Within LAK on r2SCAN geometries, a Zn atom (neighbours O at 1.93, 1.95, 1.97 and 2.06 Å; nearest metal Zn at 2.98 Å; 2.24 Å from the defect) at an O vacancy (charge +2; the missing O was bonded to 1 Ga and 3 Zn; nearest metals Ga at 1.8 Å, Zn at 2.2 Å, Zn at 2.3 Å, Zn at 2.3 Å and Zn at 3.1 Å) in amorphous Ga-Zn-O with Ga:Zn = 1:2 (remark: such values missed their lab check; a learned potential made the glass; the sign means little, as η is near 1) is found to have a QCC C_Q for Zn-67 of 8.3 MHz and an EFG asymmetry parameter η of 0.94.

Within LAK on r2SCAN geometries, a Zn atom (bonded to 3 O and 1 H; to 4 O without the defect; 1.81 Å from the defect) at an O vacancy holding two H (charge 0; as two H on metals; the missing O was bonded to 2 Ga and 1 Zn; nearest metals Ga at 1.8 Å, Zn at 2.0 Å, Ga at 2.8 Å, Zn at 3.2 Å and Zn at 3.3 Å) in amorphous Ga-Zn-O with Ga:Zn = 1:5 (remark: such values missed their lab check; a learned potential made the glass; includes a lasting rearrangement of the glass) is found to have a QCC C_Q for Zn-67 of 22.0 MHz.

A Zn atom (bonded to 3 O and 1 H; to 4 O without the defect; 1.94 Å from the defect) at an O vacancy holding one H (charge +1; as H on metal; the missing O was bonded to 2 Ga and 1 Zn; nearest metals Ga at 1.8 Å, Zn at 2.1 Å, Ga at 2.8 Å, Zn at 2.9 Å and Ga at 3.2 Å) in amorphous Ga-Zn-O with Ga:Zn = 1:1 was studied in LAK on r2SCAN geometries (remark: such values missed their lab check; a learned potential made the glass), where its QCC C_Q for Zn-67 equals 36.2 MHz.

Within r2SCAN meta-GGA, a Zn atom (bonded to 4 O; 3.71 Å from the defect) at interstitial H (charge -1; as a hydroxyl; nearest metals Zn at 2.5 Å, Zn at 2.5 Å, Zn at 2.6 Å, Zn at 2.7 Å and In at 2.9 Å) in amorphous In-Zn-O with In:Zn = 1:5 (remark: such values missed their lab check; a learned potential made the glass; it may ionize in a larger cell; metals trap two of the electrons, and in HSE06 such forms are almost never as stable as charge +1; includes a lasting rearrangement of the glass) is found to have a QCC C_Q for Zn-67 of 14.9 MHz and an EFG asymmetry parameter η of 0.70.

Within r2SCAN meta-GGA, a Zn atom (bonded to 4 O; 2.62 Å from the defect) at an O vacancy holding two H (charge +2; as one H on metal and a hydroxyl; the missing O was bonded to 4 Zn; nearest metals Zn at 1.8 Å, Zn at 2.1 Å, Zn at 2.7 Å, Zn at 2.9 Å and Ga at 3.5 Å) in amorphous oxide with a metal composition of In:Ga:Zn = 1:3:6 (remark: such values missed their lab check; a learned potential made the glass) is found to have a QCC C_Q for Zn-67 of -37.0 MHz and an EFG asymmetry parameter η of 0.32.

A Zn atom (bonded to 4 O; 2.40 Å from the defect) at interstitial H (charge +1; as a hydroxyl; nearest metals Zn at 2.4 Å, Zn at 2.4 Å, Zn at 2.5 Å, Zn at 2.5 Å and In at 3.0 Å) in amorphous In-Zn-O with In:Zn = 1:3 was studied in HSE06 on r2SCAN geometries (remark: such values missed their lab check; a learned potential made the glass; includes a lasting rearrangement of the glass; the sign means little, as η is near 1), where its QCC C_Q for Zn-67 equals -22.5 MHz.

Within LAK on r2SCAN geometries, a Zn atom (bonded to 4 O; 3.78 Å from the defect) at an O vacancy holding one H (charge -1; as H on metal; the missing O was bonded to 1 In, 1 Ga and 2 Zn; nearest metals Ga at 1.5 Å, Zn at 1.9 Å, In at 2.0 Å, Zn at 2.7 Å and Zn at 2.8 Å) in amorphous In-Ga-Zn oxide (In:Ga:Zn = 5:1:6) (remark: such values missed their lab check; a learned potential made the glass; it may ionize in a larger cell; metals trap two of the electrons, and in HSE06 such forms are almost never as stable as charge +1) is found to have a QCC C_Q for Zn-67 of -19.5 MHz.

Within r2SCAN meta-GGA, a Zn atom (bonded to 5 O; 3.63 Å from the defect) at interstitial H (charge -1; as a hydroxyl; nearest metals Ga at 2.5 Å, Ga at 2.6 Å, Ga at 2.6 Å, In at 2.8 Å and In at 2.8 Å) in amorphous oxide with a metal composition of In:Ga:Zn = 3:2:1 (remark: such values missed their lab check; a learned potential made the glass; it may ionize in a larger cell; metals trap two of the electrons, and in HSE06 such forms are almost never as stable as charge +1; includes a lasting rearrangement of the glass) is found to have a QCC C_Q for Zn-67 of -11.6 MHz and an EFG asymmetry parameter η of 0.37.

Within LAK on r2SCAN geometries, a Zn atom (bonded to 4 O; to 5 O without the defect; 1.80 Å from the defect) at an O vacancy (charge 0; the missing O was bonded to 1 In and 3 Zn; nearest metals Zn at 1.5 Å, Zn at 1.7 Å, Zn at 1.8 Å, In at 2.8 Å and In at 2.9 Å) in amorphous In-Zn-O with In:Zn = 1:2 (remark: such values missed their lab check; a learned potential made the glass) is found to have a QCC C_Q for Zn-67 of -24.2 MHz.

A Zn atom (bonded to 4 O; 3.98 Å from the defect) at an O vacancy (charge 0; the missing O was bonded to 4 Zn; nearest metals Zn at 1.6 Å, Zn at 1.9 Å, Zn at 1.9 Å, Zn at 3.0 Å and In at 3.6 Å) in amorphous In-Ga-Zn oxide (In:Ga:Zn = 1:1:4) was studied in LAK on r2SCAN geometries (remark: such values missed their lab check; a learned potential made the glass), where its QCC C_Q for Zn-67 equals 22.4 MHz.

Within LAK on r2SCAN geometries, a Zn atom (bonded to 4 O; 3.62 Å from the defect) at interstitial H (charge -1; as a hydroxyl; nearest metals In at 2.5 Å, In at 2.7 Å, In at 2.8 Å, In at 2.8 Å and In at 3.1 Å) in amorphous In-Zn-O with In:Zn = 1:1 (remark: such values missed their lab check; a learned potential made the glass; it may ionize in a larger cell; metals trap two of the electrons, and in HSE06 such forms are almost never as stable as charge +1) is found to have a QCC C_Q for Zn-67 of 22.5 MHz.

Within LAK on r2SCAN geometries, a Zn atom (bonded to 4 O at 1.91 to 2.03 Å) in amorphous In-Ga-Zn oxide (In:Ga:Zn = 2:1:2) (defect-free, quenched sample 7) (remark: such values missed their lab check; a learned potential made the glass) is found to have a QCC C_Q for Zn-67 of 28.4 MHz.

A Zn atom (bonded to 4 O; to 5 O without the defect; 2.50 Å from the defect) at an O vacancy with one H 2.5 Å away (charge -1; as H on metal; the missing O was bonded to 2 In and 1 Ga; the metals nearest to the vacant site are In at 1.4 Å, Ga at 1.6 Å, In at 2.2 Å, In at 3.2 Å and In at 3.5 Å) in amorphous oxide with a metal composition of In:Ga:Zn = 10:1:1 was studied in r2SCAN meta-GGA (remark: such values missed their lab check; a learned potential made the glass; metals trap two of the electrons, and in HSE06 such forms are almost never as stable as charge +1), where its QCC C_Q for Zn-67 equals 34.1 MHz and its EFG asymmetry parameter η equals 0.49.

Within LAK on r2SCAN geometries, a Zn atom (neighbours O at 1.92, 1.94, 1.96 and 2.09 Å; nearest metal Zn at 2.97 Å; 2.47 Å from the defect) at interstitial H (charge +1; as a hydroxyl; nearest metals Zn at 2.4 Å, Zn at 2.5 Å, Zn at 2.5 Å, In at 2.8 Å and Zn at 2.9 Å) in amorphous In-Zn-O with In:Zn = 2:1 (remark: such values missed their lab check; a learned potential made the glass) is found to have a QCC C_Q for Zn-67 of 22.9 MHz and an EFG asymmetry parameter η of 0.40.

Within LAK on r2SCAN geometries, a Zn atom (bonded to 4 O at 1.95 to 2.03 Å) in amorphous Ga-Zn-O with Ga:Zn = 2:1 (defect-free, quenched sample 5) (remark: such values missed their lab check; a learned potential made the glass) is found to have a QCC C_Q for Zn-67 of 28.0 MHz.

A Zn atom (bonded to 5 O; 3.37 Å from the defect) at an O vacancy holding one H (charge +1; as H on metal; the missing O was bonded to 1 In, 1 Ga and 2 Zn; nearest metals Zn at 1.8 Å, Zn at 1.9 Å, In at 2.2 Å, Ga at 2.3 Å and Zn at 3.4 Å) in amorphous In-Ga-Zn oxide (In:Ga:Zn = 2:1:3) was studied in r2SCAN meta-GGA (remark: such values missed their lab check; a learned potential made the glass), where its QCC C_Q for Zn-67 equals -20.2 MHz and its EFG asymmetry parameter η equals 0.88.

Within HSE06 on r2SCAN geometries, a Zn atom (bonded to 4 O; 2.62 Å from the defect) at interstitial H (charge -1; as a hydroxyl; nearest metals Ga at 2.5 Å, Zn at 2.6 Å, Ga at 2.7 Å, Zn at 2.8 Å and Ga at 3.0 Å) in amorphous Ga-Zn-O with Ga:Zn = 5:1 (remark: such values missed their lab check; a learned potential made the glass; metals trap two of the electrons) is found to have a QCC C_Q for Zn-67 of -15.9 MHz.

Within r2SCAN with semicore states, a Zn atom (bonded to 4 O at 1.91 to 2.06 Å) (the higher in coupling of 2 such) in amorphous In-Ga-Zn oxide (In:Ga:Zn = 1:1:2) (defect-free, quenched sample 7) (remark: such values missed their lab check; a learned potential made the glass) is found to have a QCC C_Q for Zn-67 of 32.3 MHz.

Within HSE06 on r2SCAN geometries, a Zn atom (neighbours O at 1.85, 1.91 and 1.94 Å; nearest metal Zn at 3.28 Å; 2.68 Å from the defect) at an O vacancy (charge +2; the missing O was bonded to 3 In and 1 Zn; nearest metals In at 2.2 Å, In at 2.3 Å, Zn at 2.7 Å, In at 2.7 Å and In at 3.4 Å) in amorphous In-Zn-O with In:Zn = 5:1 (remark: such values missed their lab check; a learned potential made the glass) is found to have a QCC C_Q for Zn-67 of 55.4 MHz and an EFG asymmetry parameter η of 0.19.

Within r2SCAN meta-GGA, a Zn atom (bonded to 4 O; 3.91 Å from the defect) at an O vacancy holding two H (charge +2; as one H on metal and a hydroxyl; the missing O was bonded to 1 In, 1 Ga and 2 Zn; nearest metals Zn at 1.9 Å, Zn at 2.0 Å, Ga at 2.2 Å, In at 2.4 Å and Ga at 3.5 Å) in amorphous oxide with a metal composition of In:Ga:Zn = 1:4:1 (remark: such values missed their lab check; a learned potential made the glass; the structure isn't a minimum in HSE06) is found to have a QCC C_Q for Zn-67 of -26.4 MHz and an EFG asymmetry parameter η of 0.42.

Within HSE06 on r2SCAN geometries, a Zn atom (bonded to 4 O; 3.44 Å from the defect) (the lower in coupling of 2 such) at interstitial H (charge -1; as H on metal; nearest metals Ga at 1.6 Å, In at 2.1 Å, Zn at 2.9 Å, Zn at 3.4 Å and Zn at 3.4 Å) in amorphous oxide with a metal composition of In:Ga:Zn = 1:2:1 (remark: such values missed their lab check; a learned potential made the glass; usually not the lowest form at this charge; includes a lasting rearrangement of the glass) is found to have a QCC C_Q for Zn-67 of -34.1 MHz.